Calculated properties

Compound, Space group, Case, Method, Remark, Result
wurtzite ZnO, -, "Sn-vacancy pair (SnZn–VZn), charge 0", r²SCAN, "such values missed their lab check, which had only other elements", initial-state Zn 2p binding-energy shift from the perfect crystal (mean over 2 atoms 2.9 Å from the defect's centre) 0.35 eV; initial-state Zn 2p binding-energy shift from the perfect crystal (one atom 3.5 Å from the defect's centre) 0.47 eV; initial-state Zn 2p binding-energy shift from the perfect crystal (one atom 4.1 Å from the defect's centre) -0.41 eV; initial-state Zn 2p binding-energy shift from the perfect crystal (one atom 4.2 Å from the defect's centre) -0.41 eV; initial-state Zn 2p binding-energy shift from the perfect crystal (mean over 2 atoms 4.3 Å from the defect's centre) -0.38 eV
aqueous cleavage of the Si-F bond of Si(OSiH3)3-F (a cluster model of fluorinated SiO2) by HO2⁻ (keeping its O-O bond), -, "3 further explicit waters, etchant at 1 mol/L, associative path", LC-ωPBE-D3(BJ)/SMD//B3LYP-D4, this method missed its lab check; the vibrations don't confirm a saddle, "Gibbs energy of the first transition state relative to the separated reactants (Si-O forms, 25 °C) 32.0 kJ/mol"
"a rearranged form of bare monoclinic HfO2(001), after replacing 2.8 O per nm² by 2 F each", -, 1.05 nm² cell, RPBE//r²SCAN+rVV10, -, shift of the vacuum level from the unmodified surface (against the potential deep in the slab) -0.02 eV
disordered RuO₂ adlayer on Ru(0001) with surface OH coverage of 3.8 per nm² (model of native RuOx on Ru), -, "reaction SiMe2(NMe2)2 → SiMe2(NMe2)* + NMe2* (SiMe2(NMe2)2 = bis(dimethylamino)dimethylsilane), 1.57 nm² cell", optB88-vdW//r²SCAN+rVV10, r2SCAN+rVV10 missed its lab check on barriers; its electronic state is in doubt; one patch of a glass that a learned potential made, transition-state energy (relative to the separated reactants) -0.39 eV
Ir(111) slab with a p(2×2) array of O adatoms in threefold fcc positions (¼ monolayer), -, "Cl atom (bonded to Hf, and to Ir of the surface; one of 2 alike) of intact adsorbed HfCl4, coverage 0.98 per nm²", r²SCAN ΔSCF on r²SCAN+rVV10 geometries, not checked against measurements, "core-level Cl 2p3/2 binding-energy shift (relative to Cl bonded to Hf in gaseous HfCl4, after adding the adsorbate-free surface's work function) -2.14 eV; initial-state part of the Cl 2p3/2 shift (relative to Cl bonded to Hf in gaseous HfCl4, after adding the adsorbate-free surface's work function) 0.49 eV; final-state (screening) part of the Cl 2p3/2 shift (relative to Cl bonded to Hf in gaseous HfCl4, after adding the adsorbate-free surface's work function) -2.63 eV"
the gas-phase ligand exchange HfI4 + Si2H6 → HfHI3 + SiH3SiH2I, -, -, r²SCAN-D4//ωB97X-D3(BJ), not checked against measurements, reaction enthalpy at 298 K 113.5 kJ/mol
bare TiN(100), -, "reaction toluidine → C7H8N* + H* (by C-H scission, with the H going to the surface's N; toluidine = p-toluidine), 1.16 nm² cell, gas at 10 Pa", transition-state theory on rev-vdW-DF2//r²SCAN+rVV10, "this method missed its lab check on sticking probabilities; the product can fall back, so it assumes a further step that takes 1 s; with estimated vibrations", "log10 of the net rate per site in s⁻¹, ignoring competing reactions (150 °C) -12.2; log10 of the net rate per site in s⁻¹, ignoring competing reactions (250 °C) -12.2; log10 of the net rate per site in s⁻¹, ignoring competing reactions (350 °C) -12.5; log10 of the net rate per site in s⁻¹, ignoring competing reactions (450 °C) -12.7"
bare Cu(111), -, "benzoic acid adsorbed, 0.88 nm² cell", r²SCAN+rVV10, -, shortest distance from the molecule's O to the surface's Cu 2.25 Å; net Bader charge of the adsorbed molecule -0.07 e
clean Ru(0001) surface, -, "Si atom (bonded to 2 F, and to 3 Ru of the surface) of intact adsorbed SiF2, coverage 0.99 per nm²", r²SCAN ΔSCF on r²SCAN+rVV10 geometries, "its lab check passed, but had no case like this", "core-level Si 2p3/2 binding energy (from the Fermi level, calibrated to one measured line) 100.38 eV"
Hf₂Si, I4/mcm, Cl at an interstitial site (Clᵢ), PBEsol + defect scattering theory, not checked against measurements, residual resistivity in the dilute limit (averaged over directions) 45.4 μΩ cm per at.%
amorphous In-Zn-O with In:Zn = 1:2, -, "O atom (neighbours Zn at 1.95 Å (which has 4 O), Zn at 1.95 Å (3 O), Zn at 2.07 Å (4 O), In at 2.09 Å (5 O); 2.42 Å from the defect) at interstitial H (charge 0; as H on metal; nearest metals Zn at 1.7 Å, Zn at 1.8 Å, In at 2.8 Å, Zn at 2.9 Å and Zn at 3.3 Å)", HSE06 on r²SCAN geometries, a learned potential made the glass; the structure isn't a minimum in HSE06; this form is never the stable one in HSE06, net s spin on the atom (in its PAW sphere) 0.003 electrons; net p spin on the atom (in its PAW sphere) 0.090 electrons
AlMe2(OiPr) adsorbed on bare α-Al2O3(0001), -, "coverage 0.73 per nm², intact", r²SCAN+rVV10, "not checked against measurements; counts from the monomer, though the vapour can be largely dimers; at best metastable, as a reacted form is lower in r2SCAN+rVV10", adsorption energy (negative if bound) -5.09 eV
Si₃₆N₂₂C₂₈H₅₄ model of a-SiCN:H at 39 at% H, -, "one Kr atom, at one cell's bottleneck, centred 1.09 Å from the nearest atom of the undisturbed glass, closest contact Kr to H 2.51 Å", r²SCAN+rVV10, the glass is a bond-switching model, length of the hop over the barrier 4.8 Å; largest net move of an atom of the glass in the hop over the barrier 1.9 Å; barrier of that single hop from its shallower side (at coarser settings) 0.84 eV; barrier of that single hop from its deeper side (at coarser settings) 1.06 eV
InP (F-43m) with S on 1.56% of the P sites (3.1×10²⁰ cm⁻³), -, "periodic array of neutral dopants, at the undoped r2SCAN+rVV10 lattice, no spin-orbit coupling", TASK on r²SCAN geometries, not checked against measurements; the Fermi level is uncertain; the sampled k-points may miss some valleys, Fermi level above the conduction band edge 0.679 eV
gas-phase reaction Ir(EtCp)(chd) → Ir(chd) + EtCp, -, "chd: 1,3-cyclohexadiene", r²SCAN-D4//PBE0-D3(BJ), not checked against measurements, reaction enthalpy at 298 K 491.0 kJ/mol
gaseous Ir(NH3), -, name: ammineiridium, ωB97X-D3(BJ), -, Ir-N distance 2.007 Å
gas-phase dissociative ionization e⁻ + NiCpF → NiF + Cp⁺ + 2 e⁻, -, -, ωB97M-V//ωB97X-D3(BJ), not checked against measurements, thermochemical threshold energy at 0 K 11.88 eV
reaction Al(C2H5)3* → Al(C2H5)2* + C2H5* on Al/Ni-terminated NiAl(110) precovered with 5.3 C2H5 per nm², -, 0.94 nm² cell, r²SCAN+rVV10//rev-vdW-DF2, "the same calculation in rev-vdW-DF2 missed its lab check on clean surfaces' barriers; counts from the reactant's rearranged layer; the top may be too high, as its layer is in a higher form than the reactant's; it binds differently on the clean surface", "energy of the transition state less that on the clean surface, both relative to the gas 2.06 eV"
fcc Rh symmetric tilt Σ5 (210)/[001] GB with Sc solute, -, "substituting for Rh 1.9 Å from the boundary plane, one solute atom per 0.81 nm²", r²SCAN, this method missed its lab check, segregation energy from a substitutional site in bulk Rh (negative if bound) -0.49 eV
"vacant O site with fluorine introduced, located close to where amorphous Al₂O₃ meets the (001) face of bixbyite In₂O₃", -, 1.2 Å into the amorphous Al2O3 from interface 1, r²SCAN, one site in one model; a lower structure may be missing; not checked against measurements, "passivation reaction energy (negative if exothermic) exchanging atoms with F2 molecules (Fermi level at mid-gap of bixbyite In2O3) -4.08 eV; passivation reaction energy (negative if exothermic) from HF, releasing 1/2 H2 (Fermi level at mid-gap of bixbyite In2O3) -1.27 eV"
Si–F cleavage through NH₃-assisted water attack on Si(OH)₃-F in aqueous solution, -, "3 further explicit waters, etchant at 1 mol/L, associative path", PBE0-D3(BJ)/SMD//B3LYP-D4, this method missed its lab check; the change with temperature is unreliable, "log10 of the Eyring rate per bond in s⁻¹ (80 °C, 1 mol/L of etchant) 5.5"
amorphous carbon-doped silicon oxide (SiCOH) with a methyl/Si molar ratio of unity (represented by Si₂₂C₂₂O₃₃H₆₆), -, "reaction Si-O + H2 → Si-H + H-O of one molecule with one Si-O bond, at one 1.63 Å bond picked as typical, with the attacked Si bonded to 3 O and 1 C, and the leaving O to 2 Si at an angle of 148° to the bond", r²SCAN+rVV10, the glass is a bond-switching model, zero-point correction to the energy of the molecule beside the bond before it reacts (relative to the free gas and the empty glass) 0.07 eV; zero-point correction to the transition-state energy (relative to the free gas and the empty glass) 0.12 eV; zero-point correction to the reaction energy (from the free gas and the empty glass) 0.24 eV
wurtzite Al₀.₆₇Sc₀.₃₃N alloyed with La at 16.7% of the cation sites, -, "stress-free, one quasi-random Al24Sc16La8N48 cell", HSE06, this method missed its lab check, theoretical band gap (counting any defect levels) 3.26 eV
hexagonal ReB₂, P6₃/mmc, r2SCAN structure, HSE06, -, "product ρλ of resistivity and mean free path (constant mean free path, along a) 18.6 ×10⁻¹⁶ Ω m²; product ρλ of resistivity and mean free path (constant mean free path, along c) 6.63 ×10⁻¹⁶ Ω m²; product ρλ of resistivity and mean free path (constant mean free path, from the conductivity's mean over directions) 11.6 ×10⁻¹⁶ Ω m²"
amorphous WO₃ with 4.1 × 10¹⁴ OH/cm² (model of W native oxide), -, "MoO2Cl2 adsorbed on a full inhibitor layer of bis(dimethylamino)dimethylsilane (bound by SiMe2(NMe2)2 + 2 H* → SiC4H13N* + C2H7N; 2.0 per nm²), less one molecule per cell,, 1.46 nm² cell, gas at 10 Pa", transition-state theory on optB88-vdW//r²SCAN+rVV10, not checked against measurements; one patch of a glass that a learned potential made; with estimated vibrations, "log10 of the equilibrium fractional coverage by the intact molecule, ignoring reactions (400 °C) -3.9"
single gas-phase pair of neutral Pt and Hg atoms, -, "lowest electronic state found, head-on collision, by centre-of-mass energy", scalar-relativistic MP2, "not checked against measurements; lacks spin-orbit coupling, which matters here", distance of closest approach (at 1 eV) 2.058 Å; distance of closest approach (at 3 eV) 1.956 Å; distance of closest approach (at 10 eV) 1.777 Å; distance of closest approach (at 30 eV) 1.562 Å; distance of closest approach (at 100 eV) 1.295 Å
"SiMe3(NMe2) adsorbed on bare Ge(100), with buckled dimers (p(2×2))", -, "coverage 0.78 per nm², intact", rev-vdW-DF2//r²SCAN+rVV10, the same calculation in r2SCAN+rVV10 missed its lab check, adsorption energy (negative if bound) -1.17 eV
gas-phase reaction IrH(CO)4 → IrH(CO)3 + CO, -, -, a collision-limit estimate on CCSD(T)//PBE0-D3(BJ) with Lindemann falloff, not checked against measurements, "log10 of an upper bound on the rate constant in s⁻¹ (300 °C, in 100 Pa of N2) 5.6"
"H₂O₂/AlN(10-10), clean surface", -, "coverage 1.08 per nm², intact", HSE06-D3//r²SCAN+rVV10, "not checked against measurements; at best metastable, as a reacted form is lower in r2SCAN+rVV10", adsorption energy (negative if bound) -1.79 eV
outward O diffusion step at the Al₃Sc(111) surface terminated by Al and Sc, -, "the most weakly bound atom of an adsorbed layer of 4.6 O atoms/nm² (4 per cell), with the others left on the surface, from its most stable site 2.15 to 4.3 Å deep to that up to 2.15 Å deep", rev-vdW-DF2 + harmonic transition-state theory, not checked against measurements; a lower route may have been missed, log10 of the rate constant in s⁻¹ (200 °C) 9.8; log10 of the rate constant in s⁻¹ (300 °C) 10.4; log10 of the rate constant in s⁻¹ (400 °C) 10.8
"near-interfacial V_O defect with one H atom added, a-HfO₂ on a-In₃GaZn₂O₈", -, 0.0 Å into the amorphous HfO2 from interface 2, TASK, one site in one model; shallow levels aren't counted; the passivant doesn't stay bonded at the defect; includes a wider rearrangement of the stack, stable charge with the Fermi level at the VBM of amorphous In3GaZn2O8 3 e; stable charge with the Fermi level at the CBM of amorphous In3GaZn2O8 1 e
the product complex of the gas-phase protolysis RuCp2 + HCOOH → Ru(HCOO)Cp + CpH, -, singlet, r²SCAN-D4//ωB97X-D3(BJ), not checked against measurements, enthalpy at 298 K relative to the separated reactants 70.5 kJ/mol